First-principles data

Q: What does DFT (PBEsol) give for Ba3OS2Se2Si (Cm) (remark: doubtful: two programs disagree under PBEsol)?
A: The electron effective mass m* is 0.91 m_0.